First-principles data

With rev-vdW-DF2, we obtain for OH adsorbed on the bare (111) facet of Rh (coverage 1.01 per nm², intact) a shortest adsorbate–surface O–Rh distance of 2.14 angstrom.